Calculations on Be4 Ni1 O5 in Pmn21, no. 31 with r2SCAN yield a largest atom-resolved magnetic moment of 1.56 μ_B, a saturation magnetization of 0.00 T and an energy gain of the FM state over the most stable alternative spin configuration of -95 meV per magnetic atom.